PBEsol0 run on Li₂TaNbO₆ (space group No. 148), (0001)-plane biaxial strain: -2.4% finished: calculated energy gap = 5.06 eV
DFT-LDA run on Ge₇Si₅ (space group No. 8) finished: calculated energy gap = 0.53 eV
PBE0@PBE run on SnSSe, sheet finished: calculated energy gap = 2.25 eV
DFT-LDA run on Cs₂PtC₂ (space group No. 164) finished: calculated energy gap = 1.09 eV